First-principles data

At the r2SCAN with independent particles and HSE06's gap, where absorption reaches 1 per μm level, Rb2Na2BeP2 [R-3m] (gap: HSE06, wavelength: 589, thickness: 500) shows a photon energy at which the absorption coefficient reaches 1 μm⁻¹ of 2.29 eV.